r2SCAN+rVV10 run on Pbcn TiO2 (100) slab model (α-PbO2 prototype, 6 cation layers, no substrate), pristine surface, indexed using lattice parameters 4.5, 5.5 and 4.9 Å (remark: not checked against measurements; these methods wrongly put other TiO2 phases below rutile) finished: energy with the rutile-structured bulk (P42/mnm) taken as zero = 455.3 meV per cation, E_rel of the parent bulk (ref. bulk rutile, P42/mnm) = -26.6 meV per cation